DFT results

[PBEsol on r2SCAN+rVV10 geometries] Ruddlesden-Popper Sr5Ti4O13 with 4 Sr replaced by Pb per 2 formula units, lowest-energy configuration found, zero stress, SG P-1, ideal RP-cell axes a ≤ b (remark: not checked against measurements): mean Pb Born charge Z* parallel to a = 3.77 e, average Born dynamical charge of Pb along b = 2.99 e, mean lead Born dynamical charge along c = 3.20 e, mean Sr Born charge Z* parallel to a = 2.56 e, average Born dynamical charge of Sr along b = 2.58 e, mean strontium Born dynamical charge along c = 2.74 e